First-principles data

Calculations on ZnMn3O10 (P1) with r2SCAN+U+rVV10 yield a CB effective mass m<sub>n</sub>* within the layers of 8.4 m_0, an electron density-of-states effective mass of 4.5 m_0, a conduction band effective density of states N<sub>c</sub> at 300 K of 2.4e+20 per cm³, a separation between the lowest conduction band and the next one of the same spin of 0.22 eV, a separation between E<sub>c</sub>↑ and E<sub>c</sub>↓ of 0.33 eV and a hole density-of-states effective mass of 15 m_0.
Calculations on Fe(O2)F2 (P-1) with r2SCAN+U+rVV10 yield a CB effective mass m<sub>n</sub>* within the layers of 8.6 m_0, an electron density-of-states effective mass of 13 m_0, a conduction band effective density of states N<sub>c</sub> at 300 K of 1.2e+21 per cm³, a separation between the lowest conduction band and the next one of the same spin of 0.04 eV, a hole effective mass of 36 m_0 and an in-plane hole effective mass of 27 m_0.